Simulation summary

Crystal; Case; Theory; Remark; O 1s BE shift (initial state only) vs. mean O BE of the defect-free film [eV]; Initial-state contribution to the O 1s binding energy shift, referenced to the same atom with no defect present [eV]
In2O3 in the amorphous phase; "O atom (bonded to 3 In; 3.62 Å from the defect) at interstitial H (charge +1; as a hydroxyl; nearest metals In at 2.5 Å, In at 2.6 Å, In at 2.6 Å, In at 3.0 Å and In at 3.4 Å)"; r2SCAN; "not checked against measurements; a learned potential made the glass; without the cell's charged background, about 0.2 eV higher per unit of positive charge; with the core hole its sign may differ"; -0.53; 0.19
InGaZnO4 in the amorphous phase; "O atom (bonded to 2 Ga and 1 Zn; 3.20 Å from the defect) at an O vacancy with one H 2.2 Å away (charge -1; as H on metal; the missing O was bonded to 1 Ga and 2 Zn; the metals nearest to the vacant site are Zn at 1.6 Å, Ga at 1.7 Å, Zn at 1.7 Å, Zn at 2.7 Å and Zn at 3.3 Å)"; r2SCAN; "not checked against measurements; a learned potential made the glass; it may ionize in a larger cell; metals trap two of the electrons, and in HSE06 such forms are almost never as stable as charge +1; without the cell's charged background, about 0.2 eV higher per unit of positive charge; with the core hole its sign may differ"; 0.34; 0.23
amorphous In-Zn oxide (In:Zn = 1:2); "O atom (bonded to 1 In and 3 Zn; 3.75 Å from the defect) at interstitial H (charge -1; as a hydroxyl; nearest metals Zn at 2.5 Å, In at 2.8 Å, Zn at 2.9 Å, Zn at 3.1 Å and In at 3.1 Å)"; r2SCAN; "not checked against measurements; a learned potential made the glass; it may ionize in a larger cell; metals trap two of the electrons, and in HSE06 such forms are almost never as stable as charge +1; without the cell's charged background, about 0.2 eV higher per unit of positive charge; with the core hole its sign may differ"; 0.21; 0.04
amorphous InGaO_x (In/Ga = 1/1); "O atom (bonded to 2 In and 1 Ga; 3.09 Å from the defect) at an O vacancy (charge +2; the missing O was bonded to 3 In; nearest metals In at 2.7 Å, In at 2.7 Å, Ga at 2.8 Å, In at 2.9 Å and In at 3.2 Å)"; r2SCAN; "not checked against measurements; a learned potential made the glass; without the cell's charged background, about 0.2 eV higher per unit of positive charge; with the core hole its sign may differ"; 0.08; 0.25
amorphous InZnO_x (In/Zn = 2/1); "O atom (bonded to 3 In; 2.79 Å from the defect) at an O vacancy holding one H (charge +1; as H on metal; the missing O was bonded to 3 In and 1 Zn; nearest metals In at 2.1 Å, Zn at 2.4 Å, In at 2.6 Å, In at 2.7 Å and In at 3.0 Å)"; r2SCAN; "not checked against measurements; a learned potential made the glass; includes a lasting rearrangement of the glass; without the cell's charged background, about 0.2 eV higher per unit of positive charge; with the core hole its sign may differ"; -0.11; -0.01
amorphous In-Ga-Zn oxide (In:Ga:Zn = 2:3:1); "O atom (bonded to 2 In and 1 Ga; 3.68 Å from the defect) at interstitial H (charge -1; as a hydroxyl; nearest metals In at 2.6 Å, Ga at 2.6 Å, In at 2.7 Å, Ga at 2.8 Å and In at 2.8 Å)"; r2SCAN; "not checked against measurements; a learned potential made the glass; metals trap two of the electrons, and in HSE06 such forms are almost never as stable as charge +1; includes a lasting rearrangement of the glass; without the cell's charged background, about 0.2 eV higher per unit of positive charge; with the core hole its sign may differ"; -0.49; -0.40
amorphous phase of In-Ga-Zn-O with 2:1:3 cation stoichiometry; "O atom (bonded to 1 In and 3 Zn; 3.32 Å from the defect) at an O vacancy (charge 0; the missing O was bonded to 2 In and 1 Zn; nearest metals In at 1.7 Å, In at 2.2 Å, Zn at 2.4 Å, In at 3.0 Å and In at 3.1 Å)"; r2SCAN; "not checked against measurements; a learned potential made the glass; with the core hole its sign may differ"; 0.18; 0.01
amorphous In-Ga oxide (In:Ga = 3:1); "O atom (bonded to 4 In; 3.13 Å from the defect) at interstitial H (charge -1; as H on metal; nearest metals In at 1.8 Å, In at 1.9 Å, In at 2.9 Å, In at 3.2 Å and In at 3.3 Å)"; r2SCAN; "not checked against measurements; a learned potential made the glass; usually not the lowest form at this charge; without the cell's charged background, about 0.2 eV higher per unit of positive charge; with the core hole its sign may differ"; 0.20; 0.07
amorphous phase of In-Ga-Zn-O with 5:1:6 cation stoichiometry; "O atom (bonded to 3 In and 1 Zn; 3.84 Å from the defect) at interstitial H (charge -1; as a hydroxyl; nearest metals Zn at 2.4 Å, Zn at 2.4 Å, Zn at 2.4 Å, Ga at 2.6 Å and In at 2.7 Å)"; r2SCAN; "not checked against measurements; a learned potential made the glass; it may ionize in a larger cell; metals trap two of the electrons, and in HSE06 such forms are almost never as stable as charge +1; includes a lasting rearrangement of the glass; without the cell's charged background, about 0.2 eV higher per unit of positive charge; with the core hole its sign may differ"; 0.04; -0.11
amorphous phase of In-Ga-Zn-O with 1:1:2 cation stoichiometry; "O atom (neighbours Ga at 1.91 Å (which has 4 O), Zn at 1.94 Å (4 O), Zn at 1.99 Å (3 O), Zn at 2.13 Å (4 O); 2.28 Å from the defect) at an O vacancy (charge +2; the missing O was bonded to 1 Ga and 3 Zn; nearest metals Zn at 2.2 Å, Zn at 2.3 Å, Zn at 2.3 Å, Ga at 2.7 Å and Zn at 3.2 Å)"; r2SCAN; "not checked against measurements; a learned potential made the glass; without the cell's charged background, about 0.2 eV higher per unit of positive charge; with the core hole its sign may differ"; 0.71; 0.89
amorphous InZnO_x (In/Zn = 1/5); "O atom (bonded to 3 In and 1 Zn; to 2 In and 2 Zn without the defect; 2.19 Å from the defect) at interstitial H (charge -1; as a hydroxyl; nearest metals Zn at 2.4 Å, Zn at 2.4 Å, Zn at 2.6 Å, Zn at 2.8 Å and In at 2.9 Å)"; r2SCAN; "not checked against measurements; a learned potential made the glass; it may ionize in a larger cell; metals trap two of the electrons, and in HSE06 such forms are almost never as stable as charge +1; without the cell's charged background, about 0.2 eV higher per unit of positive charge; with the core hole its sign may differ"; -0.20; -0.02
amorphous In-Ga-Zn oxide (In:Ga:Zn = 1:4:1); "O atom (bonded to 1 In, 2 Ga and 1 Zn; 3.48 Å from the defect) at interstitial H (charge -1; as a hydroxyl; nearest metals Ga at 2.5 Å, Zn at 2.7 Å, In at 2.7 Å, Ga at 3.0 Å and In at 3.0 Å)"; r2SCAN; "not checked against measurements; a learned potential made the glass; it may ionize in a larger cell; metals trap two of the electrons, and in HSE06 such forms are almost never as stable as charge +1; includes a lasting rearrangement of the glass; without the cell's charged background, about 0.2 eV higher per unit of positive charge; with the core hole its sign may differ"; 0.16; -0.07